First-principles data

compound & space group & method & 450 nm reflectance [%] & 550 nm reflectance [%] & 633 nm reflectance [%] & 650 nm reflectance [%] \\
\hline
SrYRh$_2$In$_4$ & Amm2, no. 38 & r²SCAN & 50 & 46 & 52 & 52 \\
Sr4Pd2Ag5 & P2/m & r²SCAN & 47 & 53 & 52 & 52 \\
Ba$_2$Mg$_4$In$_3$Sn & P-4m2, no. 115 & r²SCAN & 54 & 50 & 51 & 52 \\
Ag3Zn2Ga4 & P3m1 & r²SCAN & 84 & 84 & 82 & 82 \\
Sc$_5$CCl$_8$ & C2/m, no. 12 & r²SCAN & 11 & 27 & 20 & 20 \\
Ir$_2$Al$_5$ & P6$_3$/mmc, no. 194 & r²SCAN & 41 & 48 & 48 & 47 \\
KCo$_2$In$_9$ & P6/mmm, no. 191 & r²SCAN & 63 & 61 & 63 & 63 \\
MgRh$_6$P$_4$ & P-6m2, no. 187 & r²SCAN & 47 & 45 & 49 & 50 \\
Sr$_2$Pt$_2$Cu & Immm, no. 71 & r²SCAN & 40 & 43 & 43 & 44 \\
Nb$_4$SiBi$_2$ & I4/mcm, no. 140 & r²SCAN & 49 & 53 & 52 & 52 \\
ScCo4Zn & F-43m & r²SCAN & 57 & 59 & 68 & 68 \\
Li2CuSn2 & I41/amd & r²SCAN & 46 & 34 & 27 & 27 \\